antimonselite (Sb$_{2}$Se$_{3}$), Sn at the Se position (Sn$_\text{Se}$), on the 4c site with 3 Sb neighbours at a mean 2.87 Å by HSE06 → distance from the Sn atom to its nearest neighbour, Se (charge +4) 2.66 Å, displacement of the Sn atom from the lattice site (charge +4) 1.59 Å, distance from the Sn atom to its nearest neighbour, Se (charge 0) 2.78 Å, displacement of the Sn atom from the lattice site (charge 0) 0.70 Å, distance from the Sn atom to its nearest neighbour, Sb (charge -2) 2.86 Å, displacement of the Sn atom from the lattice site (charge -2) 0.26 Å